Simulation summary

scalar-relativistic r²SCAN predicts that a two-atom system of uncharged Si and Ir in free space (lowest-energy state found, zero impact parameter, as a function of c.m. collision energy) (remark: not checked against measurements) has a distance of closest approach r_0 at E = 1000 eV of 0.570 Å and a distance of closest approach r_0 at E = 3000 eV of 0.3998 Å.

scalar-relativistic PBE0 gives a two-atom system of uncharged Mg and P in free space (lowest-energy state found, zero impact parameter, as a function of c.m. collision energy) (remark: not checked against measurements) a distance of closest approach r_0 at E = 1000 eV of 0.3767 Å and a distance of closest approach r_0 at E = 3000 eV of 0.2309 Å.

scalar-relativistic ωB97M-V predicts that a two-atom system of uncharged Ba and Pt in free space (lowest-energy state found, zero impact parameter, as a function of c.m. collision energy) (remark: not checked against measurements; lacks spin-orbit coupling, which matters here) has a distance of closest approach r_0 at E = 1 eV of 1.895 Å, a distance of closest approach r_0 at E = 3 eV of 1.833 Å, a distance of closest approach r_0 at E = 10 eV of 1.695 Å, a distance of closest approach r_0 at E = 30 eV of 1.507 Å and a distance of closest approach r_0 at E = 100 eV of 1.260 Å.

scalar-relativistic CCSD(T) gives a two-atom system of uncharged C and Tc in free space (lowest-energy state found, zero impact parameter, as a function of c.m. collision energy) (remark: not checked against measurements) a distance of closest approach r_0 at E = 1000 eV of 0.4018 Å and a distance of closest approach r_0 at E = 3000 eV of 0.2584 Å.

scalar-relativistic CCSD(T) predicts that a two-atom system of uncharged Mg and Xe in free space (lowest-energy state found, zero impact parameter, as a function of c.m. collision energy) (remark: not checked against measurements) has a distance of closest approach r_0 at E = 1 eV of 2.648 Å, a distance of closest approach r_0 at E = 3 eV of 2.197 Å, a distance of closest approach r_0 at E = 10 eV of 1.780 Å, a distance of closest approach r_0 at E = 30 eV of 1.426 Å, a distance of closest approach r_0 at E = 100 eV of 1.052 Å and a distance of closest approach r_0 at E = 300 eV of 0.789 Å.

scalar-relativistic MP2 gives a two-atom system of uncharged C and Sc in free space (lowest-energy state found, zero impact parameter, as a function of c.m. collision energy) (remark: not checked against measurements) a distance of closest approach r_0 at E = 1000 eV of 0.3238 Å and a distance of closest approach r_0 at E = 3000 eV of 0.1955 Å.

scalar-relativistic Hartree-Fock gives a two-atom system of uncharged Zn and Ir in free space (lowest-energy state found, zero impact parameter, as a function of c.m. collision energy) (remark: not checked against measurements; lacks spin-orbit coupling, which matters here) a distance of closest approach r_0 at E = 1 eV of 2.105 Å, a distance of closest approach r_0 at E = 3 eV of 1.921 Å, a distance of closest approach r_0 at E = 10 eV of 1.664 Å, a distance of closest approach r_0 at E = 30 eV of 1.403 Å and a distance of closest approach r_0 at E = 100 eV of 1.118 Å.

scalar-relativistic CCSD(T) gives a two-atom system of uncharged Xe and Hf in free space (lowest-energy state found, zero impact parameter, as a function of c.m. collision energy) (remark: not checked against measurements) a distance of closest approach r_0 at E = 300 eV of 1.009 Å.

scalar-relativistic Hartree-Fock predicts that a two-atom system of uncharged P and Hg in free space (lowest-energy state found, zero impact parameter, as a function of c.m. collision energy) (remark: not checked against measurements) has a distance of closest approach r_0 at E = 1000 eV of 0.594 Å and a distance of closest approach r_0 at E = 3000 eV of 0.4155 Å.

scalar-relativistic MP2 gives a two-atom system of uncharged N and Br in free space (lowest-energy state found, zero impact parameter, as a function of c.m. collision energy) (remark: not checked against measurements; less sure, as one determinant describes the pair poorly) a distance of closest approach r_0 at E = 1000 eV of 0.3987 Å and a distance of closest approach r_0 at E = 3000 eV of 0.2519 Å.

scalar-relativistic LDA predicts that a two-atom system of uncharged Si and Ge in free space (lowest-energy state found, zero impact parameter, as a function of c.m. collision energy) (remark: not checked against measurements) has a distance of closest approach r_0 at E = 1000 eV of 0.4783 Å and a distance of closest approach r_0 at E = 3000 eV of 0.3179 Å.

scalar-relativistic Hartree-Fock predicts that an isolated pair of neutral Se and I atoms (lowest electronic state found, head-on collision, by centre-of-mass energy) (remark: not checked against measurements) has a distance of closest approach r_0 at E = 1000 eV of 0.679 Å and a distance of closest approach r_0 at E = 3000 eV of 0.4768 Å.

scalar-relativistic CCSD(T) predicts that a two-atom system of uncharged Ar and Lu in free space (lowest-energy state found, zero impact parameter, as a function of c.m. collision energy) (remark: not checked against measurements) has a distance of closest approach r_0 at E = 1000 eV of 0.589 Å.

scalar-relativistic LDA gives a two-atom system of uncharged Li and Rh in free space (lowest-energy state found, zero impact parameter, as a function of c.m. collision energy) (remark: not checked against measurements) a distance of closest approach r_0 at E = 1000 eV of 0.3206 Å and a distance of closest approach r_0 at E = 3000 eV of 0.188 Å.

scalar-relativistic LDA gives an isolated pair of neutral F and In atoms (lowest electronic state found, head-on collision, by centre-of-mass energy) (remark: not checked against measurements) a distance of closest approach r_0 at E = 1000 eV of 0.4789 Å and a distance of closest approach r_0 at E = 3000 eV of 0.3122 Å.

scalar-relativistic ωB97M-V predicts that a two-atom system of uncharged Al and P in free space (lowest-energy state found, zero impact parameter, as a function of c.m. collision energy) (remark: not checked against measurements) has a distance of closest approach r_0 at E = 1000 eV of 0.3912 Å and a distance of closest approach r_0 at E = 3000 eV of 0.2381 Å.

scalar-relativistic r²SCAN gives a two-atom system of uncharged Mg and Sn in free space (lowest-energy state found, zero impact parameter, as a function of c.m. collision energy) (remark: not checked against measurements) a distance of closest approach r_0 at E = 1 eV of 2.068 Å, a distance of closest approach r_0 at E = 3 eV of 1.901 Å, a distance of closest approach r_0 at E = 10 eV of 1.614 Å, a distance of closest approach r_0 at E = 30 eV of 1.306 Å, a distance of closest approach r_0 at E = 100 eV of 1.010 Å and a distance of closest approach r_0 at E = 300 eV of 0.770 Å.

scalar-relativistic ωB97M-V gives an isolated pair of neutral N and Sc atoms (lowest electronic state found, head-on collision, by centre-of-mass energy) (remark: not checked against measurements) a distance of closest approach r_0 at E = 1 eV of 1.256 Å, a distance of closest approach r_0 at E = 3 eV of 1.203 Å, a distance of closest approach r_0 at E = 10 eV of 1.084 Å, a distance of closest approach r_0 at E = 30 eV of 0.925 Å, a distance of closest approach r_0 at E = 100 eV of 0.729 Å and a distance of closest approach r_0 at E = 1000 eV of 0.3416 Å.

scalar-relativistic LDA predicts that an isolated pair of neutral Cd and Os atoms (lowest electronic state found, head-on collision, by centre-of-mass energy) (remark: not checked against measurements) has a distance of closest approach r_0 at E = 300 eV of 0.977 Å, a distance of closest approach r_0 at E = 1000 eV of 0.739 Å and a distance of closest approach r_0 at E = 3000 eV of 0.545 Å.

scalar-relativistic CCSD(T) predicts that an isolated pair of neutral Ti and Ga atoms (lowest electronic state found, head-on collision, by centre-of-mass energy) (remark: not checked against measurements) has a distance of closest approach r_0 at E = 1000 eV of 0.525 Å and a distance of closest approach r_0 at E = 3000 eV of 0.3643 Å.

scalar-relativistic PBE0 gives a two-atom system of uncharged La and W in free space (lowest-energy state found, zero impact parameter, as a function of c.m. collision energy) (remark: not checked against measurements; lacks spin-orbit coupling, which matters here) a distance of closest approach r_0 at E = 1 eV of 1.871 Å, a distance of closest approach r_0 at E = 3 eV of 1.812 Å, a distance of closest approach r_0 at E = 10 eV of 1.674 Å, a distance of closest approach r_0 at E = 30 eV of 1.489 Å, a distance of closest approach r_0 at E = 100 eV of 1.243 Å and a distance of closest approach r_0 at E = 300 eV of 1.005 Å.

scalar-relativistic PBE0 predicts that a two-atom system of uncharged Ne and Os in free space (lowest-energy state found, zero impact parameter, as a function of c.m. collision energy) (remark: not checked against measurements) has a distance of closest approach r_0 at E = 300 eV of 0.725 Å, a distance of closest approach r_0 at E = 1000 eV of 0.517 Å and a distance of closest approach r_0 at E = 3000 eV of 0.3542 Å.

scalar-relativistic r²SCAN predicts that a two-atom system of uncharged Y and La in free space (lowest-energy state found, zero impact parameter, as a function of c.m. collision energy) (remark: not checked against measurements; r2SCAN's free La atom has a configuration that isn't the lowest in CCSD(T)) has a distance of closest approach r_0 at E = 1 eV of 2.114 Å, a distance of closest approach r_0 at E = 3 eV of 2.009 Å, a distance of closest approach r_0 at E = 10 eV of 1.797 Å, a distance of closest approach r_0 at E = 30 eV of 1.550 Å and a distance of closest approach r_0 at E = 100 eV of 1.249 Å.

scalar-relativistic LDA gives a two-atom system of uncharged F and Ti in free space (lowest-energy state found, zero impact parameter, as a function of c.m. collision energy) (remark: not checked against measurements) a distance of closest approach r_0 at E = 1 eV of 1.251 Å, a distance of closest approach r_0 at E = 3 eV of 1.216 Å, a distance of closest approach r_0 at E = 10 eV of 1.123 Å, a distance of closest approach r_0 at E = 30 eV of 0.966 Å, a distance of closest approach r_0 at E = 100 eV of 0.748 Å and a distance of closest approach r_0 at E = 300 eV of 0.567 Å.